Simulation summary

1. tetragonal TaNi₆Ge [#123]: PET-OMat-S (machine-learned potential) (remark: without LO-TO splitting) highest zone-center phonon frequency 261 cm⁻¹